r2SCAN meta-GGA gives PdPtCu14 (Amm2, orthorhombic) a free-carrier plasma frequency of 6.06 eV, a vF,rms of 7.22 ×10⁵ m/s, a resistivity–mean free path product (ρλ) of 10.4 ×10⁻¹⁶ Ω m², a plasma frequency along the direction where it is lowest of 5.53 eV, a Drude plasma energy (maximum over directions) of 6.47 eV and a figure of merit ρλ along the optimal transport axis of 9.72 ×10⁻¹⁶ Ω m². r2SCAN+rVV10 gives Rb2YInCl6 (P21/c) a nearest-neighbour bond length d(Y–Cl) of 2.63 angstrom, a nearest-neighbour bond length d(In–Cl) of 3.06 angstrom and a nearest-neighbour bond length d(Rb–Cl) of 3.23 angstrom. r2SCAN meta-GGA predicts that Sr2Pt3AgZn4 (P-4m2, tetragonal) has a ⟨q_Bader⟩(Sr) of 1.44 e, a ⟨q_Bader⟩(Pt) of -1.25 e, a ⟨q_Bader⟩(Ag) of -0.27 e and a ⟨q_Bader⟩(Zn) of 0.29 e. r2SCAN meta-GGA gives Ta4GeB2As (P-6m2) an As-site field-gradient asymmetry parameter of 0.00, an absolute value of the nuclear quadrupole coupling constant of arsenic of 21.2 MHz and a highest-frequency As NQR line of 10.6 MHz. r2SCAN meta-GGA gives NiPtGe2 (Pmc21, orthorhombic) a number of 4p electrons per germanium atom in filled states of 2.8 and a barycentre of the filled part of the Ge 4p band referenced to the Fermi energy of -4.44 eV. r2SCAN meta-GGA gives CaRh2In (P4/mmm, tetragonal) a mean Ca Bader volume of 11.3 Å³, a mean Rh Bader volume of 20.8 Å³ and a mean In Bader volume of 17.2 Å³. r2SCAN + spin-orbit coupling predicts that CaGeF (R-3m, rhombohedral) has a VB split-off energy of 0.22 eV, a hole-band spin splitting of 0.00 meV, a valence-band spin-splitting constant of 0.00 eV Å, a SOC-induced conduction-band spin splitting of 0.00 meV and a SOC-induced spin-splitting parameter α (conduction band) of 0.00 eV Å. r2SCAN meta-GGA predicts that MgMnCr2Se6 (R3, rhombohedral) has an elastic constant C15 of 0.1 GPa. r2SCAN meta-GGA predicts that Ba2Au3Zn4Ge (P-4m2, tetragonal) has a G-modulus of 15.8 GPa, a Young's modulus of 43.9 GPa, a transverse contraction ratio of 0.39, a crystal density of 8.87 g/cc, a hydrostatic bulk modulus of 64.2 GPa and an elastic anisotropy index Aᵁ of 0.76. r2SCAN meta-GGA predicts that the 99Ru Mössbauer spectrum of SrRu2B2 (I4/mmm) has an isomer shift at Ru nuclei with respect to a metallic Ru absorber of -0.10 mm/s, a Mössbauer quadrupole coupling of ruthenium of 1.30 mm/s, a ruthenium electric field gradient (Vzz) of 16.8 ×10²¹ V/m² and a Ru-site field-gradient asymmetry parameter of 0.00. r2SCAN meta-GGA gives Y3Au4Ge2Si2 (Immm, orthorhombic) an abs. cross section per particle volume (small sphere in water, 400–700 nm) of 11 μm²/μm³ and an abs. cross section per particle volume (small sphere in water, 700–1350 nm) of 4.9 μm²/μm³. r2SCAN meta-GGA gives Mg2Pt5ZnSi2 (P4/mbm) a ⟨q_Bader⟩(Mg) of 1.67 e, a ⟨q_Bader⟩(Pt) of -1.20 e, a ⟨q_Bader⟩(Zn) of 0.59 e and a ⟨q_Bader⟩(Si) of 1.04 e. r2SCAN meta-GGA gives Sr5Mg4Ga (P4/mmm, tetragonal) a nearest-neighbour bond length d(Sr–Ga) of 3.41 angstrom and a nearest-neighbour bond length d(Sr–Mg) of 3.61 angstrom. r2SCAN+rVV10 predicts that Cs3In2Br9 (P63/mmc, hexagonal) has a ⟨q_Bader⟩(Cs) of 0.86 e, a ⟨q_Bader⟩(In) of 1.51 e and a ⟨q_Bader⟩(Br) of -0.62 e. r2SCAN meta-GGA gives TiRhAuZn (P4mm, tetragonal) a number of 3d electrons per titanium atom in filled states of 2.8, a barycentre of the filled part of the Ti 3d band referenced to the Fermi energy of -2.32 eV, a number of 4d electrons per rhodium atom in filled states of 8.5, a barycentre of the filled part of the Rh 4d band referenced to the Fermi energy of -3.06 eV, a number of 5d electrons per gold atom in filled states of 9.7 and a barycentre of the filled part of the Au 5d band referenced to the Fermi energy of -5.19 eV. r2SCAN meta-GGA gives Ni6AlSn (P4/mmm, tetragonal) a calculated Eg^SOC of 0.00 eV.